First-principles data

Calculations on the (41-50) face of Pd13Cu3S7 (R3m, No. 160) with RPBE yield a surface formation energy of 0.71 J/m^2.
Calculations on the (30-31) face of Ru3Ni3Ta2 (P-6m2, No. 187) with DFT (r2SCAN) yield a surface formation energy of 2.70 J/m^2.
With DFT (r2SCAN), we obtain for Li in an interstitial position (Li_i) in V2SiO7 (Pa-3, No. 205) an E_bind (single Li interstitial) of 1.82 eV, an intercalation voltage for one added Li atom of 1.82 V, a relaxation volume of one Li interstitial of 3.5 Å^3 and a net spin moment change of the simulation cell after inserting one lithium atom of 1 Bohr magnetons.
Calculations on GaSc2Te (P63/mmc, No. 194) with r2SCAN+rVV10 yield a magnetic moment per atom of 0.00 μ_B/atom.